| Crystal | Space group | Theory | Result | measured |
|---|---|---|---|---|
| lithium chromate (Li2CrO4) | I-42d | r²SCAN | density 2.67 g/cm³; energy above competing phases 13 meV/atom; cohesive energy 4.70 eV/atom | Li2CrO4 (phenacite structure, R-3): density = 2.426 g/cm³ |
| EuNiSi | I41md | r²SCAN | density 6.78 g/cm³; energy above competing phases 91 meV/atom; cohesive energy 4.39 eV/atom; states at Fermi level 0.94 per eV per atom | - |